First-principles data

TiFeSi (space group No. 189), spin-restricted by DFT-r2SCAN → modulus of rigidity 97 GPa, elastic modulus (E) 251 GPa